DFT results

PtTa [Pmma], +1% uniaxial strain along [001] by HSE06 => calculated band gap 0.00 eV; vs measured: unstrained PtTa (phase not stated): band gap = 0 eV (a metal, no gap)
delafossite AgLuO2 by DD-RSH-CAM => calculated band gap 4.44 eV
BaTiO3 [Amm2] by rSCAN => calculated band gap 2.64 eV; vs measured: BaTiO3 (P4mm): band gap = 3.23 eV
Pt2Mo [Immm], +1.6% biaxial strain in the (100) plane by HSE06 => calculated band gap 0.00 eV
Ni2W [Immm], on the lattice of WPt2 by r2SCAN => calculated band gap 0.00 eV
TiNbC2 [P4/mmm] by r²SCAN-L => calculated band gap 0.00 eV
La2O2S [Pnnm] by PBE0 => calculated band gap 4.60 eV
Rb2LaBiTe4 [P2/m] by mTASK => calculated band gap 2.53 eV
K3Br2ClF6 [C2/m] by RS-DDH => calculated band gap 7.33 eV
Mg3La2 [C2/m] by HISS => calculated band gap 0.00 eV
In2GaP2As [I-4m2], +3% biaxial strain in the (001) plane, other dimensions held by r²SCAN50 => calculated band gap 2.87 eV
chalcopyrite SnZnN2, at 7.5 GPa by r2SCAN => calculated band gap 0.49 eV